Mo₃SSe₄Te (Cm), free-standing 2D crystal, 2-layer stack by LDA (remark: doubtful) -> electron affinity 4.67 eV
Gd₂O₂Se (gadolinium oxyselenide) (P3̄m1) by GGA-PBEsol -> largest atomic spin magnetic moment 6.781 μB
ordered Zr₀.₅Ti₀.₅PdSi₂ (Pm), neutral Pdᵢ center, 32 atoms per supercell by GGA-PBEsol (remark: doubtful: the cell, or its vacuum, may be too small for this result) -> electronic DOS in a window of about ±0.4 eV centered on the Fermi energy 0.478 states/eV per atom
TiW₄ intermetallic (R3̄m), (0001) surface plane, 9.2 Å thick film by EAM (force field) -> γ_surf 3.30 J m-2
GaBAs₂ (R3m), Al_Ga center, 1/7 substitution by r²SCAN (remark: doubtful: it includes the strain energy of another functional's geometry) -> substitution energy E_sub -0.21 eV
Zr₂Ta₃ intermetallic (R3̄m), neutral V_Zr center, 35-atom host supercell, Zr-rich regime by GGA-PBE (remark: doubtful: it includes the strain energy of another functional's geometry) -> E_form -0.11 eV
Ge11Si3 (Cm), In substituting for Si (site 2 of 3), 1 in 9 by GGA-PBEsol (remark: doubtful: it includes the strain energy of another functional's geometry) -> substitution energy E_sub 0.52 eV
ordered Ga₀.₂Al₀.₈Sb(0 1 0) slab (Imm2), 10.9 Å thick film by GGA-PBEsol -> electron affinity 4.34 eV